Computed values

According to r²SCAN, tetragonal (P42/nmc) HfO2 (clamped to the polar phase's (011) plane at 0% biaxial strain, in its own lowest orientation) (remark: not checked against measurements) has a calculated energy band gap of 5.3 eV.
At the GGA-PBEsol level, wurtzite Al₀.₇₅Sc₀.₂₅N with Zn on 18.8% of the cation sites and compensating vacancies on 6.25% of the N sites (0 GPa, one Al₂₇Sc₁₂Zn₉N₄₅ quasirandom supercell, spatially uniform +P to −P switching through P6_3/mmc) (remark: the same calculation in r2SCAN+rVV10 missed its lab check; real films switch at far lower fields) shows an intrinsic switching field from the maximum slope of the energy path, forward of 9.8 MV/cm and a backward intrinsic coercive field (maximum-slope estimate from the switching path) of 11.3 MV/cm.
According to ωB97M-V//ωB97X-D3(BJ), the gas-phase dissociation InMe(hfac)⁻ → InMe⁻ + hfac (hfac: hexafluoroacetylacetonato) (remark: not checked against measurements) has a D(0 K) of 4.94 eV.
According to LAK + Boltzmann transport with a constant mean free path, CaCu2Si2 (space group I4/mmm) (r2SCAN structure) (remark: not checked against measurements) has a relative resistivity change in a transverse magnetic field (orbital effect, averaged over three axes, B times mean free path of 100 T nm) of 0.47 %, a relative resistivity change in a transverse magnetic field (orbital effect, averaged over three axes, B times mean free path of 1000 T nm) of 19 %, an orbital magnetoresistance with field parallel to current (average of three axes, B times mean free path = 100 T nm) of 0.19 % and an orbital magnetoresistance with field parallel to current (average of three axes, B times mean free path = 1000 T nm) of 9.1 %.
According to transition-state theory on r2SCAN+rVV10, the reaction CoCp(CO)2 → Co(C5H5)(CO)* + CO (CoCp(CO)2 = dicarbonyl(cyclopentadienyl)cobalt) on amorphous SiO₂ surface with an OH density of 4.1 nm⁻² (supercell area 1.45 nm², p_gas = 10 Pa) (remark: this method missed its lab check on sticking probabilities; one patch of a glass that a learned potential made; the slab has a lower form; with estimated vibrations) has a log10 of the attempt frequency for reaction from the adsorbed state in s⁻¹ at 250 °C of 13.4 and a log10(k/s⁻¹) from the adsorbed state at 250 °C of -7.6.
At the r2SCAN + defect scattering theory level, Ru on Al's site in Al (space group Fm-3m) shows a residual resistivity per atomic percent in the dilute limit of 5.93 μΩ cm per at.%.
According to r2SCAN+SOC, SnP₃ (space group No. 166) (r²SCAN geometry) has a product of bulk resistivity and electron mean free path for current along a, with constant mean free path of 33.9 ×10⁻¹⁶ Ω m², a c-axis ρ₀λ figure of merit in the constant-mean-free-path approximation of 19.7 ×10⁻¹⁶ Ω m² and a ρ×λ figure of merit (constant mean free path, from the isotropic average of the conductivity tensor) of 27.3 ×10⁻¹⁶ Ω m².
According to r²SCAN, Ti at the (10-13)[1-210] symmetric tilt grain boundary of hcp Ru (solute coverage of one atom per 0.67 nm²) (remark: not checked against measurements; the host has moments that may be an artifact) has an E_seg^FS (substitutional site in bulk Ru → most stable site on either fracture surface, negative = bound) of -0.58 eV.
According to rev-vdW-DF2, the reaction CH3CH(CH3)NC(CH3)(O)NCH(CH3)CH3* → iPr-amd* + O* on Cu(111) (iPr-amd: N,N'-diisopropylacetamidinate) (remark: this method missed its lab check) has a forward activation barrier from the adsorbed reactant of 0.03 eV.
At the harmonic transition-state theory on r2SCAN+rVV10//rev-vdW-DF2 level, *WO₂I → *WO₂ + *I on t-WSi₂(112) (tetragonal phase, Si-terminated) (remark: the same calculation in rev-vdW-DF2 missed its lab check on barriers; the surface itself rearranges) shows a log10 of the site-normalized backward rate constant in s⁻¹ at unit coverages, 300 °C of 10.9.
At the RPBE//r2SCAN+rVV10 level, the TiN(100) surface carrying 11.2 adsorbed fluorine atoms per nm², with no adsorbates beforehand (0.71 nm² supercell) (remark: the slab may be too thin) shows an electronic work function of 6.96 eV and a work function change upon surface modification of 4.32 eV.
At the HSE level, tetragonal (P42/nmc) Hf0.25Zr0.75O2 with Gd on 12.5% of the cation sites and compensating vacancies on 3.12% of the O sites (stress-free, one quasi-random Zr21Hf7Gd4O62 cell) (remark: not checked against measurements; the tetragonal cell is distorted, and is tetragonal only on average; 4f levels left out) shows a calculated energy band gap (counting any defect levels) of 5.6 eV.
At the transition-state theory on rev-vdW-DF2//r2SCAN+rVV10 level, the reaction C4H10N* → C4H9N + H* at a full inhibitor layer of butylamine (bound by BuNH2 → C4H10N* + ½ H2; 5.9 per nm²) on clean (110) surface of molybdenum (surface cell area 1.54 nm²) (remark: r2SCAN+rVV10 missed its lab check on layers' densities and losses; a lower path may exist) shows an Arrhenius E_a of the forward reaction at 250 °C of 0.76 eV, a log10(k_f/s⁻¹) at 250 °C of 6.0 and a log k_b (base 10, backward reaction, s⁻¹) at 250 °C of 2.8.
At the a collision-limit estimate on ωB97M(2)//PBE0-D3(BJ) level, the gas-phase reaction Zr(SiMe3)(OMe)3 → Zr(OMe)3 + SiMe3 (remark: not checked against measurements) shows a log10(k∞,max/s⁻¹) at 200 °C of -8.0, a log10(k∞,max/s⁻¹) at 300 °C of -3.3 and a log10(k∞,max/s⁻¹) at 400 °C of 0.1.
According to r²SCAN, interstitial H at the Σ7 (321)[-111] symmetric tilt grain boundary in CsCl-type RuAl (solute coverage of one atom per 1.00 nm²) (remark: not checked against measurements; the host has moments that may be an artifact) has a ΔW_sep per solute atom (Rice-Wang), as-cleaved solute site, negative for embrittlement of -0.61 eV, a change in the Griffith work of interfacial separation due to the solute (solute left at the site where cleavage finds it) of -0.10 J m⁻² and a segregation energy to the free surface from an interstitial site in bulk RuAl, solute left where cleavage leaves it (negative if bound) of -1.05 eV.
At the PBE0-D3(BJ)//ωB97X-D3(BJ) level, the gas-phase electron-impact dissociative ionization BH₂(OH) + e⁻ → OH⁺ + BH₂ + 2e⁻ (remark: not checked against measurements) shows a thermochemical reaction threshold ΔE(0 K) of 19.30 eV.